DFT results

Neutral v$_{N}$ (next to 2 Cr, 1 Hf and 3 Zr) in Cr2 Hf1 N5 Zr2 in #12 (30-atom cell, from the pure elements) was studied in r2SCAN-L (remark: doubtful: it includes the strain energy of another functional's geometry), where its ΔE$_f$ equals 3.00 eV.

Within HSE06, neutral Ge$_{Sn}$ (site 3 of 3) in ordered Sn$_{0.75}$Ge$_{0.25}$O$_2$ in #8 (36-atom cell, from the pure elements) is found to have a ΔE$_f$ of 0.20 eV.

A neutral S-on-Se antisite in MgPbSSe in P-6m2 (32-atom cell, from the pure elements) was studied in optB88-vdW (remark: doubtful: it includes the strain energy of another functional's geometry), where its ΔE$_f$ equals -0.46 eV.

Within MACE-MPA-0 (machine-learned potential), a neutral Co interstitial in Sc6CoTe2 in P-62m (27-atom cell, from the pure elements) is found to have a ΔE$_f$ of 0.14 eV.